Simulation summary

crystal; space group; case; method; remark; work function [eV]
Ag7Al (100) surface; I4/mmm; 8.1 Å thick; EV93; -; 3.74
TaMoS2Se2; P2/m; isolated sheet, 1 ML; HSE06+D3(BJ); doubtful; 6.04
Ir3Rh (100) surface; I4/mmm; 5.7 Å thick; hybrid DFT (HSE06); -; 5.34
CoPd2 (001) surface; Immm; 12.1 Å thick; DFT (r2SCAN); -; 4.38